With PET-OMat-S (machine-learned potential), we obtain for VTaNbC3 [P-3m1] a ΔH_f of -0.52 eV atom⁻¹.
With PET-OMat-S (machine-learned potential), we obtain for Sr4Sn2SiGe3 [Cm] a ΔH_f of -0.53 eV atom⁻¹.
Calculations on KSr2SbO [P4/mmm] with vdW-DF-C09 yield a ΔH_f of -1.79 eV atom⁻¹.
With DFT (PBEsol), we obtain for Y2S2Te [Immm] a ΔH_f of -1.89 eV atom⁻¹.
With hybrid DFT (HSE06), we obtain for TiMnPt2 [I4/mmm] a ΔH_f of -0.94 eV atom⁻¹.
Calculations on ScZnAlO4 [Imma] with r2SCAN+D3(BJ) yield a ΔH_f of -3.03 eV atom⁻¹.
With hybrid DFT (HSE06), we obtain for NaZn2AlS4 [I-42m] a ΔH_f of -1.12 eV atom⁻¹.
Calculations on Ga2SnS [I-42d] with hybrid DFT (HSE06) yield a ΔH_f of -0.27 eV atom⁻¹.
Calculations on CaAl2As2 [R-3m] with rSCAN (remark: doubtful: it includes the strain energy of another functional's geometry) yield a ΔH_f of -0.83 eV atom⁻¹.
With DFT (r2SCAN), we obtain for NaFeO6Cl [P312] a ΔH_f of -0.49 eV atom⁻¹.
Calculations on PtMnTe4 [P2/m] with rVV10 (remark: not the ground state) yield a ΔH_f of -0.23 eV atom⁻¹.
Calculations on La2Cu2Zn [Immm] with PET-OMat-S (machine-learned potential) yield a ΔH_f of -0.24 eV atom⁻¹.
With AM05, we obtain for δ-Al3Ni2 [P-3m1] a ΔH_f of -0.59 eV atom⁻¹. In the lab, it shows a formation enthalpy of -282.6 kJ/mol, or -0.5858 eV/atom (δ).
With OFR2, we obtain for CoNiW2P4 [P-3m1] a ΔH_f of -0.52 eV atom⁻¹.
Calculations on Ge2SnS3Se3 [P3m1] with optB88-vdW (remark: doubtful: it includes the strain energy of another functional's geometry) yield a ΔH_f of -0.22 eV atom⁻¹.
With DFT (PBEsol), we obtain for KInSe2 [P-3m1] a ΔH_f of -0.85 eV atom⁻¹.
With r2SCAN-L, we obtain for MgZnO2 [P-4m2] a ΔH_f of -2.19 eV atom⁻¹.
With BEEF-vdW, we obtain for CaIr2SiP [I4mm] a ΔH_f of -0.85 eV atom⁻¹.
With DFT (r2SCAN), we obtain for Cs2TlIrCl6 [Fm-3m] a ΔH_f of -1.47 eV atom⁻¹.
Calculations on CdIn2GeSb4 [I-42m] with DFT (r2SCAN) yield a ΔH_f of -0.12 eV atom⁻¹.
Calculations on TiMo2CN2 [P3m1] with BEEF-vdW yield a ΔH_f of -0.56 eV atom⁻¹.
With DFT (PBEsol), we obtain for BiInO2S [P4mm] a ΔH_f of -1.18 eV atom⁻¹.
Calculations on CsRbSnBrCl3I2 [C2] with vdW-DF-C09 yield a ΔH_f of -1.70 eV atom⁻¹.
Calculations on ScRhNiCu [F-43m] with PET-OMat-S (machine-learned potential) yield a ΔH_f of -0.39 eV atom⁻¹.